Calculated properties

We ran HSE06 on cubic O7Sc2V2 in Fd-3m, no. 227 and found that its optical dielectric constant is 5.81, its refractive index n is 2.41, its Δn is 0.000, its below-gap reflectance is 0.171 and its electronic contribution to the polarizability is 16.7 Å³ per formula unit. When monoclinic rhenium dioxide trifluoride in P2_1/c, no. 14 is calculated with HSE06, the optical dielectric constant is 2.66, the refractive index n is 1.63, the Δn is 0.114, the below-gap reflectance is 0.057 and the electronic contribution to the polarizability is 6.68 Å³ per formula unit. When K2S2O7 in C2/c is calculated with r2SCAN, the optical dielectric constant is 2.26, the ionic permittivity is 3.49, the refractive index n is 1.50, the Δn is 0.040, the below-gap reflectance is 0.041 and the electronic contribution to the polarizability is 11.6 Å³ per formula unit. We ran r2SCAN+U and HSE06 on orthorhombic Ag2F7NiSc in Imm2, no. 44 and found that its optical dielectric constant is 2.47, its ionic permittivity is 8.39, its refractive index n is 1.57, its Δn is 0.020, its below-gap reflectance is 0.049 and its electronic contribution to the polarizability is 11.9 Å³ per formula unit. We ran r2SCAN+U and HSE06 on SrCr(AsO4)2 in C2/m (remark: has imaginary modes) and found that its optical dielectric constant is 3.77, its refractive index n is 1.94, its Δn is 0.241, its below-gap reflectance is 0.102, its electronic contribution to the polarizability is 18.2 Å³ per formula unit and its highest polar LO phonon frequency is 934 cm-1. We ran HSE06 on tetragonal AgS2Tm in I4_1md, no. 109 and found that its optical dielectric constant is 6.40, its refractive index n is 2.53, its Δn is 0.115, its below-gap reflectance is 0.188 and its electronic contribution to the polarizability is 13.1 Å³ per formula unit. We ran HSE06 on Rb3Au3Sb2 in R-3m and found that its optical dielectric constant is 7.61, its refractive index n is 2.76, its Δn is 0.227, its below-gap reflectance is 0.219 and its electronic contribution to the polarizability is 42.4 Å³ per formula unit. When HgZnS2 in Pmn21 is calculated with HSE06, the optical dielectric constant is 6.32, the refractive index n is 2.51, the Δn is 0.065, the below-gap reflectance is 0.186 and the electronic contribution to the polarizability is 13.7 Å³ per formula unit. When PtGeS4 in C2/m is calculated with r2SCAN and r2SCAN+rVV10, the optical dielectric constant is 9.49, the ionic permittivity is 4.17, the refractive index n is 3.08, the Δn is 0.826, the below-gap reflectance is 0.260 and the electronic contribution to the polarizability is 20.7 Å³ per formula unit. We ran HSE06 on orthorhombic AlCa2O5Rh in Cmc2_1, no. 36 and found that its optical dielectric constant is 4.21, its refractive index n is 2.05, its Δn is 0.266, its below-gap reflectance is 0.119 and its electronic contribution to the polarizability is 12.6 Å³ per formula unit. When orthorhombic Nb6O16Sr in Amm2, no. 38 is calculated with HSE06, the optical dielectric constant is 5.23, the refractive index n is 2.29, the Δn is 0.331, the below-gap reflectance is 0.153 and the electronic contribution to the polarizability is 41.5 Å³ per formula unit. We ran HSE06 on orthorhombic aluminum thiophosphate in P222, no. 16 and found that its optical dielectric constant is 3.70, its refractive index n is 1.92, its Δn is 0.099, its below-gap reflectance is 0.100 and its electronic contribution to the polarizability is 17.1 Å³ per formula unit. We ran r2SCAN+U and HSE06 on tetragonal CrO6SbTi in P4_2nm, no. 102 and found that its optical dielectric constant is 4.89, its ionic permittivity is 13.4, its refractive index n is 2.21, its Δn is 0.159, its below-gap reflectance is 0.142 and its electronic contribution to the polarizability is 13.0 Å³ per formula unit. When monoclinic Ba2O8V2Zn in P2_1/c, no. 14 is calculated with HSE06, the optical dielectric constant is 3.41, the refractive index n is 1.85, the Δn is 0.024, the below-gap reflectance is 0.089 and the electronic contribution to the polarizability is 21.1 Å³ per formula unit. When trigonal Al2Ba3HfO8 in P-3m1, no. 164 is calculated with r2SCAN (remark: has imaginary modes), the optical dielectric constant is 3.63, the refractive index n is 1.90, the Δn is 0.039, the below-gap reflectance is 0.097, the electronic contribution to the polarizability is 23.6 Å³ per formula unit and the highest polar LO phonon frequency is 936 cm-1. We ran HSE06 on Ba4GeSiS8 in Pmc21 and found that its optical dielectric constant is 4.72, its refractive index n is 2.17, its Δn is 0.078, its below-gap reflectance is 0.137 and its electronic contribution to the polarizability is 48.8 Å³ per formula unit. When monoclinic CaMnO8S2 in C2/m, no. 12 is calculated with r2SCAN+U and HSE06 (remark: has imaginary modes), the optical dielectric constant is 2.54, the refractive index n is 1.59, the Δn is 0.012, the below-gap reflectance is 0.053, the electronic contribution to the polarizability is 12.6 Å³ per formula unit and the highest polar LO phonon frequency is 1261 cm-1. When Ca4O3F2 in C2/m is calculated with HSE06, the optical dielectric constant is 2.69, the refractive index n is 1.64, the Δn is 0.076, the below-gap reflectance is 0.059 and the electronic contribution to the polarizability is 11.8 Å³ per formula unit. We ran HSE06 on BaIrSbO6 in P312 and found that its optical dielectric constant is 4.16, its refractive index n is 2.04, its Δn is 0.353, its below-gap reflectance is 0.117 and its electronic contribution to the polarizability is 17.2 Å³ per formula unit. We ran HSE06 on orthorhombic AgNa3O2 in Ibam, no. 72 and found that its optical dielectric constant is 3.46, its refractive index n is 1.86, its Δn is 0.119, its below-gap reflectance is 0.090 and its electronic contribution to the polarizability is 9.31 Å³ per formula unit. When orthorhombic NbP2S8 in Cmce, no. 64 is calculated with HSE06, the optical dielectric constant is 4.55, the refractive index n is 2.13, the Δn is 0.485, the below-gap reflectance is 0.131 and the electronic contribution to the polarizability is 36.3 Å³ per formula unit. When BaAu2GeSe3S in P1 is calculated with HSE06, the optical dielectric constant is 6.58, the refractive index n is 2.56, the Δn is 0.300, the below-gap reflectance is 0.193 and the electronic contribution to the polarizability is 33.3 Å³ per formula unit. When TlCrS2 in R3m is calculated with HSE06, the optical dielectric constant is 9.90, the refractive index n is 3.15, the Δn is 0.134, the below-gap reflectance is 0.268 and the electronic contribution to the polarizability is 14.8 Å³ per formula unit. When tetragonal BaO12Sr3Ti4 in I4mm, no. 107 is calculated with HSE06, the optical dielectric constant is 4.98, the refractive index n is 2.23, the Δn is 0.048, the below-gap reflectance is 0.145 and the electronic contribution to the polarizability is 33.2 Å³ per formula unit.